crystal & symmetry & case & functional & result \\
\hline
Mg$_{5}$NiIn & P4/mmm & (001) in-plane biaxial strain of +0.75% & r²SCAN & density of states N(E) averaged over approximately E$_{F}$ ± 0.2 eV 0.378 states/eV per atom; average of the two in-plane principal stresses (tension taken as positive) 0.524 GPa \\
CuNi$_{2}$InSb & P3m1 & - & PBEsol & ΔE$_{f}$ -0.1 eV per atom \\